DFT results

Crystal; Symmetry; Case; Theory; Result
FeSc3Si3; C2/m; tantalum on the scandium site (10-fold site), on 1 of 18 sublattice sites; DFT-r2SCAN; "lattice constant a 9.823 Å; lattice constant b 3.951 Å; lattice constant c 12.72 Å; mean distance from the doped site to its 10 nearest neighbours 2.787 Å; change in volume per atom -0.973 %"
PtLu2; Pnma; (010) slab, 6.9-Å-thick slab; DFT-r2SCAN; density of states within about 0.4 eV of the Fermi level 0.995 states/eV per atom